Simulation summary

According to PBEsol ΔSCF on r2SCAN+rVV10 geometries, a surface O atom (bonded to H and In; accepting an H bond from O, donating an H bond to O; level with the adsorbate-free surface's top heavy atom) beside the adsorbed product of the step O-Si(OEt)3* + H2O → O-Si(OH)(OEt)2* + EtOH (earlier: Si(OEt)4 binds at O-H and loses OEt as EtOH) on amorphous InGaZnO4 with 6.9 OH per nm² (coverage 0.86 per nm²) (remark: its lab check passed, but had no case like this; one small patch, and a learned potential made the glass; the surface is metastable, as it has a lower form; the product may have lower forms) has a core-level O 1s binding energy (from the vacuum level of the adsorbate-free surface, calibrated to one measured line) of 535.43 eV and a core-level O 1s binding-energy shift (relative to the substrate's own line) of 0.78 eV.
According to r2SCAN meta-GGA, an O atom (bonded to 2 In and 2 Zn; 2.95 Å from the defect) at interstitial H (charge -1; as H on metal; nearest metals Zn at 1.7 Å, Zn at 1.8 Å, Zn at 2.9 Å, Zn at 2.9 Å and In at 3.1 Å) in In-Ga-Zn oxide (amorphous, 5:1:6 metal atomic ratio) (remark: such values missed their lab check; a learned potential made the glass; usually not the lowest form at this charge; the sign means little, as η is near 1) has a quadrupole coupling C_Q of ¹⁷O of 2.54 MHz and a field-gradient asymmetry η of 0.98.
At the RPBE//rev-vdW-DF2 level, the reaction N2H4* → 2 NH2* on Mo(110) precovered with 2.3 acac per nm² (1.75 nm² cell, acac: acetylacetonate) (remark: the layer has a lower arrangement that the search missed; the clean surface's cell may differ in width) shows an energy of the transition state less that on the clean surface, both relative to the gas of 0.48 eV.
According to r2SCAN-D4//ωB97X-D3(BJ), gaseous NiO2 (name: nickel dioxide) (remark: a ground state's spin is unsure; this method's vertical and adiabatic electronic energies are in an impossible order, so at least one is poor) has an adiabatic electron affinity of 3.50 eV.
According to HSE06 hybrid DFT, Mo_Al in AlN (charge -1, spin 2, about C1 symmetry, nucleus: Al with 4 N at 1.86 to 1.91 Å, 3.13 Å from the atom with the most spin) has a net spin on the atom (in its Voronoi cell) of 0.021 electrons, a net s spin on the atom (in its PAW sphere) of 0.002 electrons, a net p spin on the atom (in its PAW sphere) of 0.004 electrons and a net d spin on the atom (in its PAW sphere) of 0.003 electrons.
At the r2SCAN molecular dynamics level, one impact of a neutral 50 eV Ar atom on adsorbate-free W(110) (approach at 55° from perpendicular, extrapolated incoming path passing two first-layer W atoms at 1.28 and 1.59 Å, target temperature 0 K, depth increasing inward from the highest host atom) (remark: one trajectory, not a mean) shows a kinetic energy of the projectile (at 26 fs) of 47.66 eV, a kinetic energy of the projectile (at 30.4 fs) of 41.01 eV, a kinetic energy of the projectile (at 33.3 fs) of 35.29 eV, a kinetic energy of the projectile (at 44.7 fs) of 41.63 eV, a kinetic energy of the projectile (at 62.7 fs) of 44.14 eV and a kinetic energy of the projectile (at 84.8 fs) of 45.05 eV.
According to r2SCAN meta-GGA, AlAs (F-43m) with Ge on 3.12% of the Al sites (6.8×10²⁰ cm⁻³) (periodic array of neutral dopants, at the undoped r2SCAN lattice, no spin-orbit coupling) (remark: not checked against measurements; one dopant per cell can't show mixed charge states) has a number of free carriers per dopant in the host's bands of 0.00.
According to RPBE at r2SCAN's lattice, an As_Ga-Hᵢ pair in AsGa (q = +1, C3v) has a bond length H-As (at the defect, 64-site cell, one k-point) of 1.560 Å.
According to r2SCAN+rVV10, the etch step (*O)2Si(OH)2 + HCl(g) + H2O(g) → (*O)2SiCl(OH) + H2O(g) + H2O(g) (HCl replacing OH, with H2O as the proton's relay) on hydroxylated low-quartz SiO₂(0001) with 9.7 geminal Si-OH per nm² (surface area of 1.44 nm² per cell) (remark: a proton is already shared or passed in the adsorbed state) has a zero-point correction to the co-adsorption energy of both molecules before reaction of 0.22 eV.
At the optB86b-vdW level, a bilayer of boron phosphide on MoSSe (S-Mo-Se from the bottom) in AbA Ab stacking (atomic planes listed from the bottom, A/B/C for anions, layers strained to share one in-plane unit cell) (remark: not checked against measurements) shows an electrostatic potential step (vacuum above minus below) of 860.7 mV.
According to rev-vdW-DF2//r2SCAN+rVV10, the reaction Sn* + 4 Htfac(g) → Sn vacancy holding 4 H + Sn(tfac)4(g) (tfac = trifluoroacetylacetonate) at a top Sn atom (originally bonded to 5 O) on bare rutile SnO2(110) (1.29 nm² cell) (remark: r2SCAN+rVV10 missed its lab check on which materials etch; sensitive to the slab's thickness) has an overall reaction energy per atom removed of -1.19 eV.
According to DFT (PBEsol), the band of the bend of CH bonded to two C and Ru (mixed with the bend of CH bonded to two C and Ir; the 2nd highest in wavenumber of 6 such; one mode per cell) at the reacting site after the step RuCp2 → Ru(C5H5)* + C5H5* on bare iridium (111) substrate (in-plane cell area of 1.0 nm²) (remark: such values missed their lab check in r2SCAN+rVV10; the product may have lower forms) has a harmonic wavenumber of 1227 cm-1.
At the rev-vdW-DF2 level, SiFI₂ on Si-terminated Mo₅Si₃(110) shows a net Bader charge on the adsorbate of -0.45 e, a work function change on adsorption (one adsorbate per 1.01 nm²) of -0.35 eV and a highest harmonic wavenumber of the adsorbate of 728 cm-1.
At the RPBE on r2SCAN geometries level, Rhᵢ migration in Si₂W [I4/mmm] (remark: not checked against measurements; may not be converged with the cell's size) shows a solution energy at the highest saddle (against bulk Rh) of 6.89 eV.
At the r2SCAN+rVV10 level, a 4-atom Ag cluster on bare CoSi₂(111), ending in a Si-Co-Si trilayer (most favorable stacked or standing-up configuration) shows a shortest Ag-Ag distance within the cluster of 2.72 Å, a shortest distance to a surface Co atom of 2.56 Å, a net Bader charge on the cluster of 0.12 e, a net Hirshfeld spin moment on the cluster of 0.0 μB and an adhesion energy against the free cluster frozen in this shape (positive if bound) of 7.59 eV.
According to PBE0-D3(BJ)/SMD//B3LYP-D4, the aqueous-phase hydrolysis of the Si-N linkage by water in the SiF₃-NHBH₂ cluster representing SiBN (neat H₂O, associative path, 3 added explicit H₂O) (remark: this method missed its lab check; the change with temperature is unreliable; ωB97M-V's Si-N barriers are far below those from measured etch rates) has a log10 of the Eyring rate per bond in s⁻¹ (80 °C, in pure water) of 4.5 and a log10 of the Eyring rate per bond in s⁻¹ (160 °C, in pure water) of 4.6.
According to TASK on r2SCAN geometries, BAs (F-43m) with 3.12% of the As atoms replaced by S (1.1×10²¹ cm⁻³) (without spin-orbit coupling, periodic arrangement of neutral dopant atoms, undoped bulk r2SCAN cell dimensions) (remark: not checked against measurements) has a dopant scattering potential for electrons (rms matrix element times cell volume, between states 0.66 Å⁻¹ apart and 0.01 eV from the band edge) of 28 eV Å³.
At the HSE06 hybrid DFT level, Pt on Si's site next to interstitial Li in diamond cubic Si [Fd-3m] (charge 0, spin 1/2, about C1 symmetry, nucleus: Si with 4 Si at 2.35 to 2.36 Å, 3.86 Å from the atom with the most spin, mean of 2 alike) (remark: the ground state is unsure; the isotropic part lacks core polarization) shows an isotropic ²⁹Si hyperfine coupling a of -24.1 MHz and an axial ²⁹Si hyperfine coupling b (A∥ = a + 2b) of -3.64 MHz.
At the r2SCAN meta-GGA level, an In atom (bonded to 6 O; 3.19 Å from the defect) at an O vacancy holding one H (charge -1; as H on metal; the missing O was bonded to 4 In; nearest metals In at 1.7 Å, In at 2.3 Å, In at 2.4 Å, In at 2.7 Å and In at 3.2 Å) in amorphous In-Ga oxide (In:Ga = 3:1) (remark: such values missed their lab check, which had only other elements; a learned potential made the glass; it may ionize in a larger cell; metals trap two of the electrons, and in HSE06 such forms are almost never as stable as charge +1) shows a quadrupole coupling C_Q of ¹¹⁵In of -225 MHz and a field-gradient asymmetry η of 0.56.
At the HSE06 hybrid DFT level, Ir_Hf in t-HfO₂ shows a zero phonon line (hole capture at charge -1) of 3.18 eV, a relaxation energy (hole capture at charge -1) of 1.18 eV, a mean phonon energy (hole capture at charge -1) of 60 meV, a classical barrier to nonradiative capture (hole capture at charge -1) of 0.84 eV, an emission peak if radiative (hole capture at charge -1) of 2.00 eV and an emission width at 300 K (hole capture at charge -1) of 0.69 eV.
According to rev-vdW-DF2, CHOH on the COD-covered Ru(0001) surface (1.3 COD nm⁻²) (1.59 nm² cell, cod: 1,5-cyclooctadiene) (remark: an adsorbed state may be short-lived) has a shortest bond from adsorbate C to surface Ru of 2.06 Å, a shortest bond from adsorbate O to surface Ru of 2.24 Å, a C-H bond length within the adsorbate of 1.10 Å, a C-O bond length within the adsorbate of 1.49 Å and a O-H bond length within the adsorbate of 0.98 Å.
According to r2SCAN meta-GGA, the 13 non-hydroxyl O atoms (those within 4 Å of the defect) at interstitial H (charge -1; as a hydroxyl; nearest metals In at 2.6 Å, In at 2.7 Å, Ga at 2.7 Å, In at 2.8 Å and In at 3.0 Å) in In-Ga-Zn oxide (amorphous, 2:1:2 metal atomic ratio) (remark: not checked against measurements; a learned potential made the glass; it may ionize in a larger cell; metals trap two of the electrons, and in HSE06 such forms are almost never as stable as charge +1; includes a lasting rearrangement of the glass; without the cell's charged background, about 0.2 eV higher per unit of positive charge) has a mean initial-state O 1s binding-energy shift (relative to the same atoms without the defect) of 0.15 eV.
At the ωB97M-V/SMD//B3LYP-D4 level, the cleavage of the Ga–N bond by H₃PO₄ in water for the Ga(NH₂)₂(NH₃)-NHGa(NH₂)₂(NH₃) cluster model of GaN (extra explicit waters: 3, etchant: 1 M, path: new group binds to the metal first) (remark: this method missed its lab check; includes the metal's uptake of water; the metal may hold too few waters; forms with a further bridge, which can be much lower, were left out) shows an electronic energy of the reactant complex relative to the separated reactants of -360.3 kJ/mol, an electronic energy of the first transition state relative to the separated reactants (Ga-O forms) of -343.8 kJ/mol, an electronic energy of the intermediate relative to the separated reactants (with the bond whole and a new group other than water on the metal) of -392.5 kJ/mol, an electronic energy of the second transition state relative to the separated reactants (Ga-N breaks) of -344.5 kJ/mol and an electronic energy of the product complex relative to the separated reactants of -393.7 kJ/mol.
At the LAK on r2SCAN geometries level, an O atom (bonded to 1 Ga and 2 Zn; 3.02 Å from the defect) at an O vacancy (charge 0; the missing O was bonded to 2 Ga and 1 Zn; nearest metals Ga at 1.4 Å, Zn at 1.7 Å, Ga at 1.8 Å, Zn at 3.3 Å and Ga at 3.5 Å) in amorphous ternary oxide containing gallium and zinc in a mole ratio of 2 to 1 (remark: such values missed their lab check; a learned potential made the glass) shows a quadrupole coupling C_Q of ¹⁷O of 4.71 MHz.